Simulation summary

Task: estimate the r2SCAN with HSE06 band edges result for Al at the Zn position in Ba3O12SrW2Zn2 (#160) (Wyck. 3a, frac. coords. 0 0 0.12, most defect-favoring growth limit) (remark: further charges may be stable).
Answer: defect formation energy at the valence band maximum (q = +1) -3.08 eV

Q: What does DFT (r2SCAN) give for a (0001)-oriented AlFe3Sc2 surface (#194) (Al-terminated, with Sc beneath)?
A: The WF is 3.89 eV.

Q: What does RPA+ on HSE06's orbitals give for He migration by the interstitial mechanism in HfO2 (monoclinic, charge 0) (remark: this method missed its lab check)?
A: The energy barrier for diffusion within the (1 0 0) plane is 1.82 eV.

Task: estimate the DFT (r2SCAN) result for a random alloy of Nb3Te0.75Sb0.25 (Pm-3n).
Answer: average Nb–Te nearest-neighbor distance 2.95 Å and average Nb–Sb nearest-neighbor distance 2.95 Å

Task: estimate the hybrid DFT (HSE06) result for Cr at the vanadium position in V2O5 (vanadium pentoxide) (#62) (on the 4c site with fractional coordinates (0.37, 0.25, 0.02)) (remark: further charges may be stable).
Answer: donor level (1+/0) above Ev 1.17 eV and donor level (1+/0) below Ec 2.39 eV

Q: What does DFT (r2SCAN) give for a (110)-oriented Hf3NTa surface (#221) (terminated by 2 Hf, with HfTaN beneath)?
A: The WF is 3.25 eV.

Q: What does r2SCAN+U give for MgO8V3Zn2 (#12)?
A: The E_hull is 0.0 meV/atom and the theoretical density is 4.93 g/cc.

Q: What does r2SCAN+rVV10 give for a (111)-oriented Ca2LaSrTe4 surface (#10) (Ca2LaSrTe4-terminated, with Ca2LaSrTe4 beneath)?
A: The surface energy γ is 0.48 J m-2.

Q: What does DFT (r2SCAN) give for the (001) surface of Mo5SiB2 (I4/mcm) (ending in half a plane of Si over 2 Mo)?
A: The surface energy γ is 2.83 J m-2.

Q: What does r2SCAN+rVV10 give for Si in dilute solid solution in Nb3Te4 (#176) (remark: it replaces Te; with a chemical potential of -0.85 eV for the replaced atom)?
A: The ΔH_sol (elemental solute reference) is 0.08 eV.

Task: estimate the DFT (r2SCAN) result for the (0001) surface of BaLaPt2Zn2 (P-3m1) (ending in Ba over Zn).
Answer: WF 2.54 eV

Q: What does r2SCAN with HSE06 band edges give for Zn vacancy in Ba3ZnPtO6 (R-3c) (remark: further charges may be stable)?
A: The acceptor level (0/1-) above Ev is 1.06 eV, the acceptor level (0/1-) below Ec is 3.25 eV, the double acceptor level (1-/2-) above Ev is 1.43 eV and the double acceptor level (1-/2-) below Ec is 2.88 eV.